First-principles data

crystal, symmetry, case, method, remark, result
AgGeTaO₅, "C2/c, #15", "neutral germanium monovacancy, periodic cell with 32 atoms", HSE06, -, calculated width of the largest electronic gap close to EF 3.389 eV; calculated gap between the highest occupied and lowest unoccupied levels 0.459 eV
TaOsSb, -, "thin (110)-oriented layer, around 13 Å in thickness, indices relative to the ordered structure's axes", HSE06, -, electron affinity χ 4.1 eV
In₃GaO₆, "R-3, #148", "germanium atom occupying a gallium lattice site (site 2 of 2), 1/4 substitution", PBEsol, doubtful, substitution energy 0.8 eV
B2PSb, R3m, -, HSE06, -, calculated width of the largest electronic gap close to EF 0.882 eV; calculated gap between the highest occupied and lowest unoccupied levels 0.882 eV
Cs₂Rb₂Na₈As₃P, "Fmm2, #42", -, PBEsol, -, enthalpy of formation -0.3 eV/atom
Al₇P₂As₃Sb₂, "R3m, #160", "neutral phosphorus-on-antimony antisite defect (site 2 of 2), relative to the pure elements, supercell of 56 atoms", PBEsol, -, formation enthalpy -1.1 eV
Ag₈SbAsP, "C2, #5", -, r2SCAN, -, enthalpy of formation 0.1 eV/atom
(11-20)-oriented Cu₃Al surface, "P3m1, #156", 4.0 Å slab, r2SCAN+D4, -, work function Φ 4.6 eV
ThNAt, P4/nmm, "sheet, 3 layers", MS0, -, harmonic average of the effective mass of holes over crystal directions 0.356 m0
ScHCl, "R-3m, #166", "freestanding sheet, 3L", vdW-DF-C09, -, energy of cleavage 0.3 J m-2
Sr₅S₄Se, "C2/m, #12", -, MACE-MPA-0 (machine-learned potential), -, lowest optical phonon frequency at Γ (imaginary shown as negative) 73.37 cm-1
Cd₇HgS₈, "P3m1, #156", "neutral sulfur monovacancy (site 8 of 8), relative to the pure elements, supercell of 48 atoms", PBEsol+D3(BJ), doubtful: it includes the strain energy of another functional's geometry, formation enthalpy 3.4 eV
Hf8Sn, I4/mmm, "(100) surface, 9.5 Å film", vdW-DF-C09, -, electronic density of states near the Fermi level (within about 0.2 eV) 1.153 states/eV per atom
(110)-oriented MoCoGa surface, "F-43m, #216", 11.8 Å slab, PBEsol, -, work function Φ 4.5 eV
SrRhGeSi₂, "I4mm, #107", "gallium atom occupying a silicon lattice site, 1/10 substitution", r2SCAN, -, c lattice constant 10.31 Å; average distance from the dopant site to its 4 nearest neighbors 2.595 Å; change in cell volume per atom 0.660 %
Al5As4Bi, I-4, -, PBEsol0, -, calculated band-gap energy 2.5 eV
(110)-oriented Ge₄SeTe₃ surface, "P2/c, #13", 10.4 Å slab, optB86b-vdW, doubtful: it includes the strain energy of another functional's geometry, surface energy σ 0.4 J m-2
Hf₂N, "P-3m1, #164", -, OFR2, -, volume 15 Å3/atom
CuGaTi2O6, R3, "Mn substituting for Cu, 1 in 4", r2SCAN, -, unit-cell edge length a 5.080 Å; c lattice constant 13.75 Å; average distance from the dopant site to its 3 nearest neighbors 2.066 Å; change in cell volume per atom 0.651 %
CdHgO₂, "R-3m, #166", -, HSE06, -, enthalpy of formation -0.7 eV/atom
SnSb₁₁, "P3m1, #156", "neutral tin monovacancy, 48-atom host supercell, Sb-rich regime", PET-OMat-S (machine-learned potential), -, formation enthalpy 1.3 eV
(10-11)-oriented Ti₇Sn₄ surface, "R-3m, #166", 14.3 Å slab, r2SCAN+D3(BJ)-ATM, -, electronic density of states near the Fermi level (within about 0.2 eV) 0.965 states/eV per atom
MgLaPtGe₂, "I-4m2, #119", "neutral germanium monovacancy, relative to the pure elements, supercell of 25 atoms", r2SCAN, -, formation enthalpy 1.4 eV
Li3MgAl4, P-4m2, -, PBEsol, -, unit-cell edge length a 4.541 Å; c lattice constant 6.470 Å